Relaxed structures from a DFT study of these cases:
- MoO2Cl2 adsorbed on a full inhibitor layer of butylphosphonic acid (bound by BuPO3H2 → PC4H10O3* + ½ H2; 5.4 per nm²) on bare Co(0001)
- the reaction [C4H9O3P]H* + MoO2Cl2 → [C4H9O3P]MoOCl2(OH)* at a full inhibitor layer of butylphosphonic acid (bound by BuPO3H2 → PC4H10O3* + ½ H2; 5.4 per nm²) on bare Co(0001)
- the reaction MoO2Cl2 → MoOCl2* + O* at a full inhibitor layer of butylphosphonic acid (bound by BuPO3H2 → PC4H10O3* + ½ H2; 5.4 per nm²) on bare Co(0001)
- the reaction MoO2Cl2 → MoO2Cl* + Cl* at a full inhibitor layer of butylphosphonic acid (bound by BuPO3H2 → PC4H10O3* + ½ H2; 5.4 per nm²) on bare Co(0001)
- MoO2Cl2 adsorbed on a full inhibitor layer of butylphosphonic acid (bound by BuPO3H2 → PC4H10O3* + ½ H2; 5.4 per nm²), less one molecule per cell, on bare Co(0001)
- the reaction MoO2Cl2 → MoOCl2* + O* at a full inhibitor layer of butylphosphonic acid (bound by BuPO3H2 → PC4H10O3* + ½ H2; 5.4 per nm²), less one molecule per cell, on bare Co(0001)
- the reaction [C4H9O3P]H* + MoO2Cl2 → [C4H9O3P]MoOCl2(OH)* at a full inhibitor layer of butylphosphonic acid (bound by BuPO3H2 → PC4H10O3* + ½ H2; 5.4 per nm²), less one molecule per cell, on bare Co(0001)

They can include metastable forms and reference structures, such as a clean host or a free molecule. Learned potentials proposed many of the starting structures, and made any amorphous part.

A slab (C32Cl2Co112H80MoO26P8, net moment 202 μB), relaxed in r2SCAN+rVV10 with the first 56 atoms held:
261
Lattice="13.0347 0 0 -6.5174 11.2884 0 0 0 32.5" pbc="T T F"
Co 3.724 0.537 6
Co 10.242 0.537 6
Co -0.466 1.344 6
Co 6.052 1.344 6
Co 1.862 2.15 6
Co 8.38 2.15 6
Co 4.19 2.957 6
Co 10.707 2.957 6
Co 0 3.763 6
Co 6.517 3.763 6
Co 2.328 4.569 6
Co 8.845 4.569 6
Co -1.862 5.375 6
Co 4.655 5.375 6
Co 0.465 6.182 6
Co 6.983 6.182 6
Co -3.724 6.988 6
Co 2.793 6.988 6
Co -1.397 7.794 6
Co 5.121 7.794 6
Co 0.931 8.601 6
Co 7.448 8.601 6
Co -3.259 9.407 6
Co 3.259 9.407 6
Co -0.931 10.213 6
Co 5.586 10.213 6
Co -5.121 11.02 6
Co 1.397 11.02 6
Co 5.121 0.269 8.001
Co 11.638 0.269 8.001
Co 0.931 1.075 8.001
Co 7.448 1.075 8.001
Co 3.259 1.881 8.001
Co 9.776 1.881 8.001
Co -0.931 2.688 8.001
Co 5.586 2.688 8.001
Co 1.397 3.494 8.001
Co 7.914 3.494 8.001
Co 3.724 4.3 8.001
Co 10.242 4.3 8.001
Co -0.465 5.107 8.001
Co 6.052 5.107 8.001
Co 1.862 5.913 8.001
Co 8.38 5.913 8.001
Co -2.328 6.719 8.001
Co 4.19 6.719 8.001
Co 0 7.526 8.001
Co 6.517 7.526 8.001
Co -4.19 8.332 8.001
Co 2.328 8.332 8.001
Co -1.862 9.138 8.001
Co 4.655 9.138 8.001
Co 0.466 9.945 8.001
Co 6.983 9.945 8.001
Co -3.724 10.751 8.001
Co 2.793 10.751 8.001
Co 10.247 0.537 10.012
Co -0.467 1.372 10.023
Co 1.871 2.192 10.03
Co 4.225 2.971 10.018
Co 4.691 5.388 10.03
Co 2.793 6.99 10.024
Co 5.132 7.817 10.006
Co 7.468 8.626 10.015
Co 3.271 9.413 10.034
Co 5.621 10.215 10.046
Co -5.087 11.024 10.047
Co 3.747 0.533 10.058
Co 6.062 1.363 10.075
Co 8.371 2.181 10.072
Co 10.734 2.979 10.078
Co 6.55 3.792 10.135
Co 2.323 4.575 10.058
Co 8.872 4.571 10.121
Co -1.844 5.364 10.103
Co 0.454 6.18 10.115
Co 7.003 6.169 10.071
Co -3.722 6.976 10.067
Co -1.371 7.79 10.06
Co 0.923 8.603 10.076
Co -3.242 9.432 10.067
Co -0.912 10.23 10.073
Co 1.39 11.021 10.077
Co 0.019 3.777 10.162
Co 11.673 0.259 11.9
Co 0.945 1.074 11.872
Co 3.25 1.911 11.89
Co 9.802 1.866 11.893
Co 3.74 4.309 11.894
Co 4.255 6.749 11.903
Co 6.548 7.564 11.875
Co 2.345 8.372 11.945
Co 5.146 0.308 12.013
Co 7.47 1.102 12.025
Co 5.55 2.731 12.005
Co 1.902 5.891 11.991
Co -2.332 6.741 11.982
Co -4.149 8.365 11.951
Co -1.859 9.128 11.959
Co 4.664 9.182 11.968
Co 0.426 9.897 12.048
Co 7.043 9.94 12.02
Co 2.809 10.777 11.958
Co -0.91 2.63 12.063
Co 1.443 3.494 12.14
Co 7.89 3.457 12.146
Co 10.22 4.27 12.085
Co -0.492 5.085 12.149
Co 6.021 5.152 12.11
Co 8.32 5.921 12.071
Co 0.033 7.49 12.074
Co -3.695 10.817 12.06
O 8.54 0.367 13.603
O -2.983 8.003 13.589
Cl 3.035 7.081 13.739
O 4.659 9.629 13.921
O -0.721 2.068 14.045
O 8.077 6.529 14.007
O 0.228 7.415 14.015
O 7.14 9.54 13.975
O 5.187 0.664 14.145
O 10.128 4.061 14.065
O 5.748 5.322 14.126
O 0.436 9.888 14.129
O -3.624 10.898 14.132
O 4.848 3.006 14.173
O 1.531 3.22 14.198
O -0.623 5.087 14.212
H 5.061 1.741 14.272
O 7.909 2.945 14.279
H 1.735 0.402 14.686
H 10.988 1.844 14.702
H -2.722 5.298 14.728
H 5.956 6.969 14.656
P -3.772 7.203 14.671
H 3.492 9.744 14.674
P 5.886 9.242 14.767
H -0.675 9.705 14.771
P 1.535 10.748 14.752
P 0.526 2.312 14.907
P 9.263 3.132 14.923
P 0.009 6.249 14.941
P -2.363 11.083 14.948
P 5.098 4.272 15.007
H 1.577 4.719 14.979
O 10.08 1.804 15.155
O 5.799 7.755 15.241
O 1.138 0.935 15.306
O -2.816 6.159 15.293
O -1.643 9.775 15.291
O 2.699 9.919 15.314
O 3.709 4.762 15.532
O 1.369 5.537 15.525
H -4.709 9.06 15.84
H 6.752 1.032 16.023
H 5.283 11.095 16.049
C -4.137 8.183 16.13
C 7.528 0.3 16.243
H 3.33 1.603 16.239
H 6.874 3.348 16.186
H -1.306 7.751 16.16
C 5.761 10.147 16.311
H -0.558 3.795 16.404
H -3.157 8.542 16.449
C 3.869 0.681 16.473
H 8.426 0.851 16.523
C 0.157 2.982 16.539
C 6.057 3.989 16.5
C -0.544 7.039 16.455
C 9.272 3.821 16.6
H 8.648 4.713 16.615
H 6.77 10.398 16.642
H 10.303 4.176 16.686
H 6.487 4.969 16.722
H 0.345 7.639 16.68
H 4.874 0.967 16.792
H 1.097 3.45 16.848
O 2.422 7.647 16.809
Mo 3.131 6.118 16.868
H 7.253 7.056 16.982
H 4.054 9.026 16.993
H -0.355 10.213 17.227
C 8.251 7.394 17.273
H -4.332 10.92 17.321
O 4.698 6.432 17.414
C 4.981 9.421 17.401
H 1.335 9.787 17.399
C 0.64 10.632 17.392
H 11.71 1.716 17.476
H 8.854 6.506 17.48
H 0.317 1.124 17.636
C -0.292 2.031 17.649
H 4.254 3.457 17.633
H -1.953 5.852 17.566
C -3.317 11.204 17.608
C 5.342 3.434 17.745
C -0.956 6.277 17.701
H 5.558 8.562 17.742
H 9.578 2.023 17.76
H 5.596 2.378 17.844
H 7.939 2.633 17.837
C 8.985 2.941 17.813
H -2.768 10.274 17.792
H -0.27 5.452 17.898
H 4.045 11.161 18.234
H 7.629 9.151 18.351
C 8.157 8.215 18.555
C 4.638 10.306 18.585
C 7.211 0.045 18.747
H 6.65 0.984 18.697
H 2.62 1.672 18.696
Cl 2.253 5.154 18.744
H -1.549 8.104 18.66
C 3.169 0.743 18.885
C -0.952 7.215 18.903
H -3.87 8.498 18.875
H 8.246 0.329 18.96
C -0.165 2.708 19.014
H -0.661 3.681 18.974
H 5.346 5.151 19.038
H 5.553 10.726 19.017
H 4.19 1.044 19.136
C 9.322 3.675 19.109
H 10.397 3.868 19.137
C 5.722 4.128 19.051
H 6.809 4.212 19.107
H 8.848 4.663 19.092
H 0.071 7.573 19.057
H 0.889 2.929 19.197
H 2.952 9.112 19.223
H 6.437 7.192 19.382
C 3.862 9.543 19.649
C 7.449 7.475 19.68
H -0.896 10.221 19.717
H -4.968 10.946 19.84
H 7.98 6.558 19.949
C 0.147 10.496 19.893
H 11.294 1.579 19.987
H 4.456 8.718 20.049
H 0.715 9.572 20.017
C 2.559 0.004 20.067
H -2.517 6.259 20.06
C -0.718 1.904 20.179
C -1.478 6.576 20.178
H 4.099 3.34 20.253
C 5.189 3.408 20.282
H -3.364 10.413 20.33
H -0.122 1.012 20.37
H 9.322 1.923 20.396
H 5.582 2.39 20.36
H 7.811 2.817 20.412
C 8.895 2.927 20.364
H -0.889 5.694 20.445
H 3.574 10.186 20.485
H 7.379 8.093 20.579
H 0.194 11.045 20.837
H 2.505 0.646 20.949
H -1.435 7.271 21.02
H -0.723 2.5 21.095
H 5.465 3.94 21.195
H 9.219 3.452 21.265

A slab (C32Cl2Co112H80MoO26P8, net moment 202.5 μB), relaxed in r2SCAN+rVV10 with the first 56 atoms held:
261
Lattice="13.0347 0 0 -6.5174 11.2884 0 0 0 32.5" pbc="T T F"
Co 3.724 0.537 6
Co 10.242 0.537 6
Co -0.466 1.344 6
Co 6.052 1.344 6
Co 1.862 2.15 6
Co 8.38 2.15 6
Co 4.19 2.957 6
Co 10.707 2.957 6
Co 0 3.763 6
Co 6.517 3.763 6
Co 2.328 4.569 6
Co 8.845 4.569 6
Co -1.862 5.375 6
Co 4.655 5.375 6
Co 0.465 6.182 6
Co 6.983 6.182 6
Co -3.724 6.988 6
Co 2.793 6.988 6
Co -1.397 7.794 6
Co 5.121 7.794 6
Co 0.931 8.601 6
Co 7.448 8.601 6
Co -3.259 9.407 6
Co 3.259 9.407 6
Co -0.931 10.213 6
Co 5.586 10.213 6
Co -5.121 11.02 6
Co 1.397 11.02 6
Co 5.121 0.269 8.001
Co 11.638 0.269 8.001
Co 0.931 1.075 8.001
Co 7.448 1.075 8.001
Co 3.259 1.881 8.001
Co 9.776 1.881 8.001
Co -0.931 2.688 8.001
Co 5.586 2.688 8.001
Co 1.397 3.494 8.001
Co 7.914 3.494 8.001
Co 3.724 4.3 8.001
Co 10.242 4.3 8.001
Co -0.465 5.107 8.001
Co 6.052 5.107 8.001
Co 1.862 5.913 8.001
Co 8.38 5.913 8.001
Co -2.328 6.719 8.001
Co 4.19 6.719 8.001
Co 0 7.526 8.001
Co 6.517 7.526 8.001
Co -4.19 8.332 8.001
Co 2.328 8.332 8.001
Co -1.862 9.138 8.001
Co 4.655 9.138 8.001
Co 0.466 9.945 8.001
Co 6.983 9.945 8.001
Co -3.724 10.751 8.001
Co 2.793 10.751 8.001
Co 10.251 0.528 10.023
Co -0.461 1.365 10.034
Co 1.856 2.178 10.041
Co 8.379 2.188 10.023
Co 4.221 2.958 10.012
Co 10.749 2.967 10.041
Co 2.323 4.563 10.011
Co 4.706 5.383 10.009
Co 2.786 6.984 10.001
Co 5.128 7.83 10.008
Co 7.469 8.635 10.022
Co 3.738 0.52 10.061
Co 6.042 1.364 10.053
Co 8.877 4.568 10.125
Co -1.838 5.372 10.085
Co 0.428 6.191 10.134
Co 7.005 6.17 10.058
Co -3.724 6.974 10.059
Co -1.372 7.799 10.054
Co 0.919 8.599 10.087
Co -3.248 9.432 10.059
Co 3.271 9.415 10.076
Co -0.903 10.228 10.071
Co 5.615 10.212 10.08
Co -5.102 11.032 10.086
Co 1.413 11.015 10.06
Co 0.018 3.798 10.195
Co 6.552 3.778 10.15
Co 3.739 4.307 11.849
Co 11.645 0.276 11.931
Co 7.446 1.108 11.896
Co 3.247 1.889 11.889
Co 9.78 1.894 11.857
Co 1.874 5.85 11.938
Co 4.257 6.732 11.862
Co 6.547 7.554 11.87
Co -4.152 8.354 11.94
Co -1.845 9.127 11.939
Co 5.149 0.292 12.009
Co 0.914 1.092 11.957
Co 5.542 2.731 12.023
Co 10.276 4.285 12.039
Co -2.318 6.737 11.965
Co 2.334 8.335 11.955
Co 4.656 9.16 12.034
Co 0.482 9.95 12.04
Co 2.805 10.8 12.011
Co -0.924 2.721 12.109
Co 1.473 3.492 12.116
Co 6.017 5.148 12.104
Co 8.317 5.894 12.066
Co 0.028 7.522 12.138
Co 7.016 9.929 12.067
Co -3.705 10.803 12.071
Co 7.911 3.465 12.173
Co -0.42 5.09 12.366
O -3.037 7.949 13.568
O -0.286 1.656 13.703
Cl 2.976 6.831 13.654
O 10.344 3.979 14.023
O 7.03 9.633 14.026
O 2.712 11.145 14.012
O 5.227 0.553 14.116
O 5.172 2.882 14.13
O 5.539 5.319 14.133
O 8.154 6.303 14.053
O 0.186 7.531 14.12
O 4.565 9.187 14.061
O 0.546 10.002 14.074
O 8.085 2.873 14.195
O 1.738 3.037 14.235
O -3.54 10.717 14.168
H 5.191 1.647 14.277
O -0.319 5.116 14.426
H 9.853 0.923 14.614
H -2.548 5.255 14.684
P -3.73 7.08 14.657
H 1.848 0.174 14.774
P 0.698 2.077 14.824
H 5.925 6.88 14.805
H -0.606 9.621 14.761
P 9.432 3.078 14.869
H 3.353 8.985 14.906
P 5.867 9.123 14.853
P 1.758 10.355 14.909
H 2.852 3.801 14.963
P 5.076 4.154 14.984
P -2.269 10.963 14.95
P 0.107 6.399 15.108
O 10.188 1.744 15.15
O -2.664 6.114 15.235
O -1.518 9.659 15.287
O 1.328 0.779 15.399
O 6.094 7.669 15.382
O 3.588 4.249 15.513
O 2.499 9.099 15.467
O 1.528 5.997 15.811
H -4.775 8.872 15.816
H 5.285 11.05 16.046
H 7.229 0.845 16.085
C -4.103 8.069 16.106
H -1.151 2.37 16.233
H 7.016 3.744 16.151
H 3.475 1.466 16.315
C -0.11 2.684 16.316
H -0.097 3.773 16.285
H -1.498 7.666 16.335
H -3.152 8.546 16.348
C 7.87 0.006 16.379
C 5.729 10.096 16.357
C 4.037 0.548 16.5
C 9.421 3.81 16.521
C 6.051 4.123 16.478
H 8.786 4.694 16.518
H 10.443 4.186 16.613
C -0.607 7.122 16.602
H 8.832 0.442 16.667
H 6.188 5.182 16.714
H 6.751 10.34 16.657
H 5.062 0.839 16.752
H 0.148 7.883 16.83
O 4.256 6.513 16.98
H 7.511 6.754 17.063
H 3.935 9.267 17.249
Mo 2.634 6.204 17.303
C 8.435 7.279 17.316
H -0.234 10.209 17.392
C 4.968 9.482 17.528
H -4.118 10.818 17.466
H 0.48 1.048 17.598
C 0.494 2.139 17.615
H 4.441 3.24 17.647
H 9.181 6.524 17.585
C 0.808 10.493 17.565
H 9.766 2.031 17.684
H 1.544 2.432 17.692
H 5.954 2.375 17.74
H 8.106 2.584 17.749
C 9.142 2.93 17.733
C 5.521 3.378 17.708
H -1.678 5.6 17.676
H 1.373 9.564 17.655
C -3.069 11.05 17.666
C -0.833 6.273 17.837
H 5.413 8.519 17.789
H -2.543 10.093 17.758
H 0.029 5.629 18.046
O 2.098 7.553 18.166
H 7.512 8.985 18.244
H 11.021 0.065 18.482
C 8.189 8.174 18.525
H -1.314 2.289 18.731
C 4.976 10.397 18.745
H 6.919 0.922 18.807
C -0.278 2.623 18.834
H -0.307 3.715 18.841
H -3.908 8.655 18.811
H 3.059 1.483 18.891
Cl 2.48 4.585 18.894
H -1.978 7.761 18.877
C 0.936 11.257 18.878
H 8.506 0.229 19.033
C 3.577 0.523 18.979
C 9.462 3.684 19.02
H 10.496 4.029 18.968
C 5.86 4.107 19.005
H 6.929 4.332 19.019
H 5.351 5.076 18.998
H 6.013 10.641 19.008
H 4.631 0.766 19.145
H 8.854 4.593 19.072
C -1.082 7.154 19.058
H -0.248 7.854 19.145
H 6.657 6.971 19.473
C 7.619 7.427 19.719
H 3.25 9.493 19.684
C 4.272 9.775 19.941
H -0.628 10.2 19.946
H 8.292 6.628 20.043
H -4.53 10.779 20.036
C 0.423 10.472 20.075
H 0.242 1.036 20.22
C 0.274 2.125 20.161
H 0.987 9.546 20.206
C -3.48 11.044 20.177
H 9.907 1.961 20.257
H 1.312 2.434 20.305
H 5.993 2.371 20.307
C 9.272 2.852 20.279
H 4.411 3.141 20.303
C 5.483 3.337 20.262
H -2.101 5.717 20.334
H 4.787 8.866 20.262
H -2.926 10.115 20.335
H 8.239 2.516 20.383
C -1.232 6.378 20.358
H -0.349 5.762 20.546
H 7.467 8.094 20.57
H 4.235 10.459 20.793
H -0.307 2.519 20.998
H 0.508 11.051 20.997
H 3.114 0.347 21.091
H 9.531 3.421 21.174
H 5.756 3.896 21.16
H -1.353 7.052 21.208

A slab (C32Co112H80O24P8, net moment 202.5 μB), relaxed in r2SCAN+rVV10 with the first 56 atoms held:
256
Lattice="13.0347 0 0 -6.5174 11.2884 0 0 0 27.5" pbc="T T F"
Co 3.724 0.537 6
Co 10.242 0.537 6
Co -0.466 1.344 6
Co 6.052 1.344 6
Co 1.862 2.15 6
Co 8.38 2.15 6
Co 4.19 2.957 6
Co 10.707 2.957 6
Co 0 3.763 6
Co 6.517 3.763 6
Co 2.328 4.569 6
Co 8.845 4.569 6
Co -1.862 5.375 6
Co 4.655 5.375 6
Co 0.465 6.182 6
Co 6.983 6.182 6
Co -3.724 6.988 6
Co 2.793 6.988 6
Co -1.397 7.794 6
Co 5.121 7.794 6
Co 0.931 8.601 6
Co 7.448 8.601 6
Co -3.259 9.407 6
Co 3.259 9.407 6
Co -0.931 10.213 6
Co 5.586 10.213 6
Co -5.121 11.02 6
Co 1.397 11.02 6
Co 5.121 0.269 8.001
Co 11.638 0.269 8.001
Co 0.931 1.075 8.001
Co 7.448 1.075 8.001
Co 3.259 1.881 8.001
Co 9.776 1.881 8.001
Co -0.931 2.688 8.001
Co 5.586 2.688 8.001
Co 1.397 3.494 8.001
Co 7.914 3.494 8.001
Co 3.724 4.3 8.001
Co 10.242 4.3 8.001
Co -0.465 5.107 8.001
Co 6.052 5.107 8.001
Co 1.862 5.913 8.001
Co 8.38 5.913 8.001
Co -2.328 6.719 8.001
Co 4.19 6.719 8.001
Co 0 7.526 8.001
Co 6.517 7.526 8.001
Co -4.19 8.332 8.001
Co 2.328 8.332 8.001
Co -1.862 9.138 8.001
Co 4.655 9.138 8.001
Co 0.466 9.945 8.001
Co 6.983 9.945 8.001
Co -3.724 10.751 8.001
Co 2.793 10.751 8.001
Co 1.869 2.165 10.049
Co 8.384 2.171 10.031
Co 4.198 2.958 10.003
Co -1.831 5.378 10.041
Co 2.805 6.971 10.014
Co -1.369 7.8 10.039
Co 5.133 7.809 10.03
Co 0.907 8.619 10.049
Co 7.462 8.62 10.037
Co 3.271 9.429 10.026
Co 3.749 0.518 10.081
Co 10.249 0.552 10.06
Co 6.068 1.339 10.056
Co -0.469 1.373 10.059
Co 10.732 2.975 10.076
Co 0.015 3.779 10.127
Co 6.534 3.789 10.07
Co 2.317 4.571 10.051
Co 8.869 4.584 10.086
Co 4.689 5.389 10.069
Co 0.475 6.201 10.139
Co 7 6.167 10.074
Co -3.744 6.989 10.086
Co -3.267 9.421 10.088
Co -0.913 10.231 10.076
Co 5.605 10.233 10.052
Co -5.091 11.024 10.06
Co 1.419 11.021 10.082
Co 0.933 1.045 11.933
Co 3.262 1.892 11.92
Co 9.756 1.883 11.944
Co 5.561 2.701 11.9
Co 3.748 4.302 11.914
Co -2.296 6.739 11.926
Co 6.562 7.518 11.903
Co 2.314 8.321 11.853
Co -1.836 9.148 11.932
Co 11.651 0.261 11.982
Co 7.452 1.09 11.985
Co 1.443 3.46 12.049
Co 7.876 3.516 12.014
Co 10.249 4.364 11.998
Co 1.951 5.899 12.015
Co 4.224 6.763 11.953
Co 4.635 9.131 11.954
Co 6.975 9.924 12
Co 0.499 9.975 12.042
Co 2.853 10.752 12.009
Co 5.15 0.312 12.056
Co -0.935 2.728 12.125
Co -0.433 5.107 12.088
Co 6.016 5.093 12.134
Co 8.346 5.868 12.098
Co 0.037 7.541 12.14
Co -4.131 8.339 12.075
Co -3.713 10.79 12.092
O -0.335 1.466 13.628
O -2.871 7.812 13.579
O 8.326 2.297 13.67
O 7.012 8.692 13.675
O 10.523 3.486 13.774
O 4.534 8.234 13.863
O 2.123 5.902 13.951
O 5.136 0.673 14.098
O 1.647 2.882 14.146
O -0.284 5.043 14.148
O 8.499 6.013 14.118
O 0.132 7.484 14.103
O 0.661 10.037 14.06
O 3.056 10.731 14.061
O -3.554 10.676 14.23
O 5.501 4.967 14.293
P 9.481 2.728 14.611
P 0.733 6.15 14.557
P 5.849 8.404 14.644
H 9.992 0.604 14.674
H -1.564 5.577 14.715
P -3.426 6.874 14.691
H 3.223 8.328 14.719
H 1.925 0.108 14.822
P 0.622 1.926 14.763
H 5.645 1.909 14.779
H 2.861 3.379 14.771
H -0.599 9.613 14.762
H 5.961 6.26 14.932
P 1.94 10.051 14.865
P -2.236 11.008 14.94
O 10.142 1.471 15.234
O 5.954 2.7 15.349
O -2.264 6.047 15.31
O 2.451 8.635 15.291
O -1.477 9.687 15.271
O 1.264 0.669 15.402
P 5.087 3.994 15.382
H 5.251 10.546 15.402
O 3.588 3.641 15.453
O 6.118 7.116 15.466
H 8.191 4.355 15.745
H -4.649 8.603 15.736
H -0.655 3.557 15.904
C 5.748 9.694 15.876
H 7.597 0.528 16.135
C 8.991 3.68 16.053
C -3.92 7.874 16.086
H 6.77 10.025 16.069
C -0.278 2.569 16.168
H 9.858 4.319 16.239
H 11.894 1.906 16.251
H 1.753 5.163 16.339
C 1.078 6.026 16.334
H -3.015 8.429 16.338
H 3.48 1.435 16.377
C 1.654 10.922 16.401
C 4.044 0.514 16.535
H 1.708 6.889 16.564
H 5.058 0.819 16.82
H 2.627 11.272 16.751
C 5.362 4.69 17.012
H -0.816 5.227 17.041
H 4.815 5.637 17.036
H 7.699 6.567 17.037
H 4.039 8.993 17.02
H 6.421 4.939 17.107
H 7.673 2.43 17.232
C 5.074 9.303 17.192
H 0.008 9.746 17.172
C 8.659 2.892 17.322
C 8.619 7.092 17.296
H -1.159 7.646 17.306
H 9.379 2.079 17.448
C 0.01 5.836 17.411
H -4.109 10.687 17.394
C 0.485 2.552 17.494
H 1.265 3.321 17.505
C 0.971 10.136 17.511
H 0.998 1.592 17.601
H 9.36 6.337 17.566
H 5.589 8.437 17.62
C -3.088 10.979 17.659
H 11.082 0.024 17.754
H 1.59 9.268 17.761
H -2.519 10.052 17.792
H 3.87 3.474 17.977
C -0.556 7.099 18.039
H 5.503 2.858 18.149
C 4.907 3.778 18.151
H 0.476 5.263 18.219
H 7.72 8.831 18.183
C 5.108 10.46 18.182
H 0.271 7.753 18.318
H 6.145 10.802 18.302
H 6.676 0.577 18.488
H -1.069 3.629 18.537
H 7.983 4.584 18.479
C 8.368 8.002 18.491
C 8.709 3.771 18.566
H 9.692 4.254 18.614
H 11.882 1.892 18.714
C -0.455 2.736 18.684
H 2.901 1.427 18.803
H -3.722 8.459 18.791
C 0.775 10.998 18.752
C 3.418 0.476 18.967
H 8.26 0.119 19.062
H -2.202 6.113 19.067
H 4.448 0.74 19.231
C -1.364 6.777 19.29
H 6.765 6.881 19.42
H 3.492 9.743 19.437
C 5.01 4.448 19.517
H 4.429 5.378 19.502
C 4.524 10.091 19.537
H -0.838 9.842 19.618
H 6.048 4.739 19.704
C 7.745 7.288 19.68
H 7.484 2.514 19.845
H -1.772 7.674 19.761
C 8.463 3 19.854
C 0.134 10.246 19.908
H -4.785 10.761 19.897
H 9.217 2.22 19.992
C 0.288 2.835 20.008
H 0.973 3.689 20.008
H -0.737 6.272 20.031
H 8.372 6.457 20.015
H 5.099 9.286 20.001
C -3.748 11.024 20.127
H 0.882 1.937 20.194
H 0.756 9.405 20.226
H 4.525 10.941 20.224
H -3.218 10.096 20.356
H 3.48 3.257 20.493
H 7.611 7.966 20.526
C 4.521 3.552 20.646
H 5.115 2.635 20.705
H 8.501 3.658 20.725
H -0.399 2.962 20.847
H -0.018 10.895 20.773
H 2.767 0.347 21.032
H 4.59 4.054 21.613
